When Mg2ZnP2 [P3m1] is calculated with r²SCAN, the bulk modulus K is 71 GPa.
We ran r²SCAN on Ba4Mg(CN2)4F2 [P21/c] and found that its bulk modulus K is 68 GPa.
We ran r²SCAN on La4Ru [I41/amd] and found that its bulk modulus K is 31 GPa.
We ran r²SCAN on Ti3TaGa2N2 [P3m1] and found that its bulk modulus K is 185 GPa.